Computed values

r2SCAN meta-GGA gives 119Sn Mössbauer spectroscopy of YMnSn2 (Pbam) a site-averaged isomer shift δIS (CaSnO3 or SnO2 reference) of 1.97 mm/s. r2SCAN meta-GGA gives 119Sn Mössbauer spectroscopy of Sc3Pd4Sn4 (Immm) a site-averaged isomer shift δIS (CaSnO3 or SnO2 reference) of 1.67 mm/s. r2SCAN+rVV10 predicts that 119Sn Mössbauer spectroscopy of CaSn3Te4 (Cmmm) has a site-averaged isomer shift δIS (CaSnO3 or SnO2 reference) of 3.63 mm/s. r2SCAN meta-GGA gives 119Sn Mössbauer spectroscopy of Sc4Ti2Sn3C3 (C2/c) a site-averaged isomer shift δIS (CaSnO3 or SnO2 reference) of 2.16 mm/s. r2SCAN meta-GGA gives the 119Sn Mössbauer spectrum of Tb6Ni2Sn (Immm) a site-averaged isomer shift δIS (CaSnO3 or SnO2 reference) of 1.81 mm/s. r2SCAN meta-GGA predicts that 119Sn Mössbauer spectroscopy of La2NiIr4Sn3 (P-4m2) has a site-averaged isomer shift δIS (CaSnO3 or SnO2 reference) of 1.53 mm/s. r2SCAN meta-GGA predicts that the 119Sn Mössbauer spectrum of Pd5AuSn4 (Immm) has a site-averaged isomer shift δIS (CaSnO3 or SnO2 reference) of 1.95 mm/s. r2SCAN meta-GGA predicts that the 119Sn Mössbauer spectrum of Ce3Pb3Sn4 (Cmmm) has a site-averaged isomer shift δIS (CaSnO3 or SnO2 reference) of 2.28 mm/s.